formula & symmetry & system & method & remark & result \\
\hline
Pd3CuSe6 & R3 & Fe substituting for Pd (site 1 of 3), 1 in 12 & GGA-PBEsol & - & N(E) within ~0.4 eV of EF 0.479 states/eV per atom \\
cubic TiW7 & Im-3m & neutral point defect V_W (next to 2 Ti and 6 W), 32-atom supercell, W-rich conditions & LAK & doubtful: it includes the strain energy of another functional's geometry & E_f 3.8 eV \\
orthorhombic Ca2CuO3 & Immm & point defect Na_Ca, 1 of 10 replaced & r²SCAN & - & lattice constant a 3.257 angstrom; unit-cell parameter b 3.766 angstrom; c-axis lattice parameter 12.04 angstrom; average distance from the dopant site to its 7 nearest neighbors 2.517 angstrom; change in cell volume per atom -0.639 % \\
zinc-blende CdS & F-43m & point defect Sc_Cd, 1 of 16 replaced & r²SCAN+SOC & doubtful & substitutional energy -1.7 eV \\
cubic HfIrCoAl(110) surface & F-43m & 8.7-Å-thick slab & HISS & - & theoretical VBM–CBM gap 0.0 eV \\
tetragonal YFeIrSi2(100) surface & I-4m2 & 8.0-Å-thick slab & GGA-PBEsol & - & surface formation energy 2.4 J/m² \\
TiCo5 & Cmmm & - & GGA-PBEsol & - & mean atomic volume 11 Å3/atom \\
rhombohedral InNiO3(11-20) surface & R3c & 7.8-Å-thick slab & r²SCAN & - & surface formation energy 1.3 J/m² \\
monoclinic Li2CuRhO4 & P2/m & point defect Au_Cu, 1 of 4 replaced & DFT-LDA & - & N(E) within ~0.4 eV of EF 0.527 states/eV per atom; spin polarisation of the electronic states near the Fermi level -12.73 %; total spin moment ms of the cell 1.335 μB; highest spin moment of any atom 0.406 μB \\
tetragonal SrTiO3 & I4/mcm & point defect Y_Ti, 1 of 8 replaced & HSE & doubtful: it includes the strain energy of another functional's geometry & substitutional energy 3.7 eV \\
RhSn4 & P4/nbm & (101) surface, 8.5 Å film & MS0 & - & N(E) within ~0.2 eV of EF 0.426 states/eV per atom \\
tetragonal Sr2PdCu3Sn4 & P-4m2 & neutral point defect Pd_Sn (site 2 of 3), cell size N_atoms = 30 & r²SCAN & - & N(E) within ~0.4 eV of EF 0.413 states/eV per atom \\
tetragonal CrRh4(110) surface & I4/m & 12.6-Å-thick slab & BLYP & - & E_vac − EF 4.0 eV \\
monoclinic Mg2Cd4S3Se3 & P2/m & - & M06-2X & - & theoretical largest energy gap near the Fermi level 3.945 eV; theoretical ε(lowest unoccupied) − ε(highest occupied) 3.945 eV \\
HfCuGe2 & P4/nmm & (101) surface, 10.4 Å film & r²SCAN+SOC & doubtful: it includes the strain energy of another functional's geometry & surface formation energy 1.7 J/m² \\
tetragonal CdZn4O5 & I-4 & - & r²SCAN & doubtful: two programs disagree under PBEsol & median energy of optical excitations 6.121 eV \\
tetragonal V3W2Al & P4/mmm & point defect Ge_Al, 1 of 4 replaced & GGA-PBEsol & doubtful: the average over energy may be far from the value at the Fermi level itself, and can even change the other way & N(E) within ~0.4 eV of EF 0.835 states/eV per atom \\
orthorhombic YTaN2 & Pnma & - & GGA-PBEsol & - & N(E) within ~0.4 eV of EF 0.247 states/eV per atom; Hill shear modulus 147.2 GPa; Young's modulus (Voigt–Reuss–Hill average) 365.9 GPa; Poisson's ratio (Voigt–Reuss–Hill average) 0.243; longitudinal sound speed in the polycrystalline material 6.556 km s⁻¹; aggregate shear-wave velocity VS 3.819 km s⁻¹ \\
orthorhombic YBiO2Se & Cmcm & - & GGA-PBEsol & - & effective mass of electrons 0.55 m0 \\
LuScInF7 & Immm & - & N12 & doubtful: it includes the strain energy of another functional's geometry & E_f -3.6 eV/atom \\
Sr3Sn5 & Cmcm & In substituting for Sn (11-fold site), 1 in 20 & optB88-vdW & doubtful: it includes the strain energy of another functional's geometry & substitutional energy 0.2 eV \\
tetragonal Ga2AlP3 & I-4m2 & - & r²SCAN & - & static k value 11 \\
triclinic Pb2Sn3HgTe6 & P-1 & point defect Sb_Pb, 1 of 6 replaced & r²SCAN & doubtful: the cells may differ in a second way, such as a distortion that only some of them made, so their differences needn't come from the stated change & N(E) within ~0.4 eV of EF 0.226 states/eV per atom \\
tetragonal RbMgSb & P4/nmm & - & GGA-PBEsol & - & C13 13.22 GPa; C33 31.64 GPa; C44 9.89 GPa; Poisson's ratio (Voigt–Reuss–Hill average) 0.242; longitudinal sound speed in the polycrystalline material 3.261 km s⁻¹; aggregate shear-wave velocity VS 1.902 km s⁻¹ \\
rhombohedral Ba2CaBiO6(11-20) surface & R-3 & 12.3-Å-thick slab & HISS & - & N(E) within ~0.2 eV of EF 0.629 states/eV per atom \\
orthorhombic NbPtGe & Pnma & - & HSE & doubtful: it includes the strain energy of another functional's geometry & E_f -0.7 eV/atom \\
rhombohedral Ca2RhPt3 & R-3m & neutral point defect V_Pt, cell size N_atoms = 24 & r²SCAN+D3(BJ)-ATM & - & N(E) within ~0.4 eV of EF 0.480 states/eV per atom \\
chalcopyrite ZnSiP2 & I-42d & point defect Ge_Si, 1 of 8 replaced & r²SCAN & - & substitutional energy 0.5 eV \\
YbPb & P4/mmm & (110) surface, 10.0 Å film & r²SCAN & - & surface formation energy 0.6 J/m² \\
K2CaSn2S4 & C2/m & (100) surface, 6.5 Å film & GGA-PBEsol & - & theoretical lowest direct band-gap energy E_dir 1.655 eV \\
monoclinic Ba4Bi2S(010) surface & C2/m & 9.6-Å-thick slab & WC & - & theoretical VBM–CBM gap 0.4 eV \\
Nb3Mo3PtAl & R3 & neutral Pt vacancy, 32-atom cell & r²SCAN & - & average outward movement of the atoms coordinating the defect site -0.032 angstrom; displacement d_max of the most displaced host atom 0.211 angstrom \\